DFT results

| Formula | Case | Theory | Remark | Result |
|---|---|---|---|---|
| free-standing ZrO₂ slab (parent phase: tetragonal P42/nmc, orientation: (110), cation layers: 6) | each surface loses 1 O per 26 Å² cell and gains 2 F per O lost, hkl referred to a 3.6 × 3.6 × 5.2 Å cell | one-shot HSE06 on r2SCAN+rVV10 orbitals and geometries | not checked against measurements; it may have no barrier to the lower form; only metastable; the k-mesh can miss a band edge | electron affinity from the bulk band edge for the surface with the higher vacuum level 3.46 eV; electron affinity measured from the bulk EC to the lower of the two surface vacuum levels 3.41 eV |
| isolated slab with 5 metal-atom layers built from bulk P21/c HfO₂ in the (111) orientation | after adsorption of 1 NH₃ per 49 Å² on each of the two surfaces | r2SCAN+rVV10 | not checked against measurements; sensitive to the arrangement of H; the k-mesh can miss a band edge | bulk-referenced electron affinity (average of the two surfaces) 1.58 eV |
| isolated slab with 4 metal-atom layers built from bulk P21/c Hf₀.₅Zr₀.₅O₂ in the (011) orientation | clean surfaces, Hf and Zr occupying alternate lattice planes | r2SCAN+rVV10 | not checked against measurements; the k-mesh can miss a band edge | bulk-referenced electron affinity (average of the two surfaces) 2.08 eV |
| a free-standing (100) film of 4 cation layers cut from α-PbO2-type (Pbcn) TiO2 | indexed on a 4.5 × 5.5 × 4.9 Å cell, bare | one-shot HSE06 on r2SCAN+rVV10 orbitals and geometries | not checked against measurements; one-shot gaps come out too wide in this compound; the k-mesh can miss a band edge | bulk-referenced electron affinity (average of the two surfaces) 4.27 eV |